DFT results

TiBr4 adsorbed on Ru(0001), with a quarter layer of O in hcp hollows (2×2), coverage 0.99 per nm², intact by r2SCAN+rVV10 (remark: partly dissociated, with a bond stretched by over 18%; at best metastable, as a reacted form is lower in r2SCAN+rVV10; a bond of the surface opens) => shortest bond from adsorbate Ti to surface Ru 2.63 Å, shortest bond from adsorbate Br to surface Ru 2.56 Å, shortest bond from adsorbate Ti to surface O 1.82 Å, largest change in Br-Ti bond length on adsorption 0.535 Å